First-principles data

Calculations on Be2CN3Rb [C2] (temperature: 300) with Boltzmann equation in r2SCAN+rVV10 yield a direction-averaged lattice contribution to the thermal conductivity at room temperature from Boltzmann transport theory at the r2SCAN level of 17.70 W/mK.